Simulation summary

According to SevenNet-0 (machine-learned potential), a neutral As-on-Al antisite (next to 1 As and 3 P) in Al2PAs [R3m] (28-atom cell, from the pure elements) has an E_f of 1.68 eV.
According to r2SCAN meta-GGA, a Zr_Hf× center in Hf₂ZrTiO₈ [I-42m, #121] (24-atom host supercell, chemical potentials taken from the elemental phases) (remark: doubtful: it includes the strain energy of another functional's geometry) has an E_f of 0.34 eV.
According to r2SCAN meta-GGA, a neutral Al vacancy (site 1 of 3) in HfAl3 [C2/m] (32-atom cell, Al-rich) has an E_f of 1.70 eV.
According to DFT (PBE), a Vac_O× center (next to 3 Sn) in SnGeO₄ [Pmn2₁, #31] (24-atom host supercell, chemical potentials taken from the elemental phases) has an E_f of 3.69 eV.
According to r2SCAN meta-GGA, an Al_Rh× center in CsCl-type AlRh (32-atom cell, Rh-rich growth conditions) has an E_f of 5.23 eV.
At the DFT (PBE) level, a Vac_Y× center in beta-YDS [C2/m, #12] (33-atom host supercell, chemical potentials taken from the elemental phases) shows an E_f of 14.36 eV.
According to optB88-vdW, a Se_Mo× center in WMoSe₄ [P-3m1, #164] (36-atom host supercell, chemical potentials taken from the elemental phases) (remark: doubtful: it includes the strain energy of another functional's geometry) has an E_f of 5.28 eV.
According to r2SCAN+rVV10, a Vac_Mo× center (site 2 of 3) in WMo₃Te₈ [Pmm2, #25] (24-atom host supercell, chemical potentials taken from the elemental phases) has an E_f of 3.34 eV.
At the PBEsol+D3(BJ) level, a Ge_Sn× center (site 1 of 2) in Sn₂GeSiO₈ [Pmmm, #47] (24-atom host supercell, chemical potentials taken from the elemental phases) (remark: doubtful: it includes the strain energy of another functional's geometry) shows an E_f of 0.09 eV.
At the DFT (PBEsol) level, a Cᵢ× center in Ca₄In₂N [I4₁/amd, #141] (28-atom host supercell, chemical potentials taken from the elemental phases) shows an E_f of 2.18 eV.
At the r2SCAN meta-GGA level, a Si_Ni× center in PtPd₃Ni₂Si₃ [Amm2, #38] (36-atom host supercell, chemical potentials taken from the elemental phases) (remark: doubtful: it includes the strain energy of another functional's geometry) shows an E_f of 2.65 eV.
At the PBE+D3(BJ) level, an Oᵢ× center in monoclinic tantalum ditelluride [C2/m, #12] (27-atom cell, Te-rich growth conditions) shows an E_f of -0.92 eV.
According to r2SCAN+D3(BJ)-ATM, a neutral Se vacancy (site 5 of 7) in W2Mo2Se7Te [P3m1] (36-atom cell, from the pure elements) has an E_f of 3.43 eV.
According to PET-OMat-S (machine-learned potential), a Te_Se× center (next to 3 Ti) in HfTiSe₂Te₂ [P3m1, #156] (24-atom host supercell, chemical potentials taken from the elemental phases) (remark: doubtful: it includes the strain energy of another functional's geometry) has an E_f of 0.66 eV.
At the PET-OMAD-S (machine-learned potential) level, a Vac_S× center (site 2 of 2) in Zn₃S₂Se [P2₁, #4] (24-atom host supercell, chemical potentials taken from the elemental phases) shows an E_f of 3.63 eV.
According to DFT (PBEsol), an Iᵢ× center in sodium iodide [Fm-3m, #225] (32-atom cell, Na-rich growth conditions) has an E_f of 4.55 eV.
According to TPSS, a Hᵢ× center in TaW₂N₃ [P-6m2, #187] (24-atom host supercell, chemical potentials taken from the elemental phases) (remark: doubtful: it includes the strain energy of another functional's geometry) has an E_f of 1.64 eV.
At the PBE+D3(BJ) level, a Sᵢ× center in WMo₃S₈ [Imm2, #44] (24-atom host supercell, chemical potentials taken from the elemental phases) shows an E_f of 2.84 eV.
At the PBE+D3(BJ) level, a neutral As vacancy (3-fold site) in As2S3 [C2/m] (30-atom cell, As-rich) shows an E_f of 2.17 eV.
At the AM05 level, a Vac_Si× center (next to 1 C) in CSi₃ [P3m1, #156] (36-atom cell, C-rich growth conditions) (remark: doubtful: it includes the strain energy of another functional's geometry) shows an E_f of -0.81 eV.
According to SCAN, a neutral O interstitial in Se [P3121] (under -0.8% of biaxial strain in the (0001) plane, 27-atom cell, from the pure elements) (remark: doubtful: it includes the strain energy of another functional's geometry) has an E_f of -0.06 eV.
According to PET-MAD-S 1.6+D3(BJ) (machine-learned potential), a Cuᵢ× center in gallium(II) sulfide [R-3m, #166] (28-atom cell, S-rich growth conditions) has an E_f of 1.22 eV.
At the DFT (PBE) level, a neutral H interstitial in ScGaN2 [Cm] (under +1% of biaxial strain in the (11-20) plane, 32-atom cell, from the pure elements) shows an E_f of 1.30 eV.
At the DFT-LDA level, a neutral Si vacancy (next to 4 Hf, 9 Si and 1 Ta) in Hf3TaSi8 [C222] (24-atom cell, from the pure elements) (remark: doubtful: it includes the strain energy of another functional's geometry) shows an E_f of 2.62 eV.
At the LAK level, a neutral O vacancy (6-fold site) in Sr2GaTaO6 [I4/m] (30-atom cell, from the pure elements) (remark: doubtful: it includes the strain energy of another functional's geometry) shows an E_f of 6.27 eV.
At the PBE+D3(BJ) level, a Vac_Ge× center (site 3 of 3) in SnGe₃Si₂N₈ [Pm, #6] (28-atom host supercell, chemical potentials taken from the elemental phases) (remark: doubtful: it includes the strain energy of another functional's geometry) shows an E_f of 7.73 eV.
At the r2SCAN meta-GGA level, a Va_V× center (next to 2 C and 3 O) in Al₃V₃C₄O₄ [Pm, #6] (28-atom host supercell, chemical potentials taken from the elemental phases) (remark: doubtful: it includes the strain energy of another functional's geometry) shows an E_f of 1.24 eV.
At the r2SCAN meta-GGA level, a Vac_Sb× center (site 2 of 5) in InGa₄Sb₅ [Cm, #8] (30-atom host supercell, chemical potentials taken from the elemental phases) (remark: doubtful: it includes the strain energy of another functional's geometry) shows an E_f of 3.10 eV.
At the r2SCAN meta-GGA level, a Vac_P× center (next to 6 Cr) in WCr₂P₃ [P-6m2, #187] (24-atom host supercell, chemical potentials taken from the elemental phases) (remark: doubtful: it includes the strain energy of another functional's geometry) shows an E_f of 2.88 eV.
According to PET-OMat-S (machine-learned potential), a neutral As vacancy (site 3 of 3) in In4PAs3 [R3m] (32-atom cell, from the pure elements) has an E_f of 2.14 eV.
According to SevenNet-l3i5 (machine-learned potential), an Oᵢ× center in HfZrCN [R3m, #160] (28-atom host supercell, chemical potentials taken from the elemental phases) has an E_f of -0.86 eV.
At the r2SCAN meta-GGA level, a Vac_Mo× center (site 1 of 3) in TiMo₃S₄Se₄ [Pmm2, #25] (24-atom host supercell, chemical potentials taken from the elemental phases) (remark: doubtful: it includes the strain energy of another functional's geometry) shows an E_f of 2.82 eV.